We ran hybrid DFT (HSE06) on Ca4Sn2Se7S (#6) and found that its volume is 26 Å³/atom.
We ran DFT (r2SCAN) on WMoSi2 (#11) and found that its volume is 14 Å³/atom.
We ran TM on BaCaPtGa (R3m) (remark: doubtful) and found that its mean Fermi velocity is 3.050 10⁵ m/s.
We ran OFR2 on CrW2Ni9 (#164) (remark: doubtful: it includes the strain energy of another functional's geometry) and found that its formation energy is 0.0 eV/atom.
When half-Heusler TiPtGe (F-43m) (+2% uniaxial strain along [111]) is calculated with revPBE0, the calculated band gap is 2.2 eV.
When SrScS2Cl (#12) is calculated with r²SCAN+SOC, the electron effective mass is 0.74 m_e.
When Sr2SeTe (#123) is calculated with SG4, the formation energy is -1.8 eV/atom.
We ran Stillinger-Weber (force field) on Cd4Zn2Se3STe2 (#5) and found that its volume is 27 Å³/atom.
We ran BEEF-vdW on ScCd2 (P6/mmm) and found that its lowest optical phonon at the zone centre (negative if imaginary) is 49.90 cm⁻¹.
We ran N12 on RbTl2TaO4 (Cm) and found that its formation energy is -1.8 eV/atom.
We ran BEEF-vdW on Ca3Pd6SnPb2 (#71) (remark: doubtful: it includes the strain energy of another functional's geometry) and found that its formation energy is -0.6 eV/atom.
We ran rigid-ion Morse (force field) on Ba2Er2O5 (#12) (+2.25% (010) biaxial strain, out-of-plane dimension fixed) and found that its energy relative to the unstrained cell is 10.39 meV/atom and its mean in-plane stress, positive in tension is 4.105 GPa.
We ran DFT (LDA) on In3GaSbAs3 (#160) and found that its formation energy is -0.2 eV/atom.
We ran SevenNet-0 (machine-learned potential) on Ba2Rh2Ga (#166) and found that its volume is 35 Å³/atom.
We ran r²SCAN+D3(BJ) on Ta3NbS8 (#166) (lattice parameters set to Ta3NbSe8 values) and found that its lowest optical phonon at the zone centre (negative if imaginary) is 75.04 cm⁻¹.
We ran DD-RSH-CAM on AuC2N3 (#63) (+1.2% (001) biaxial strain) (remark: doubtful: the step to a band edge, which was taken from another method's bands, may not hold here) and found that its calculated smallest direct gap is 4.850 eV.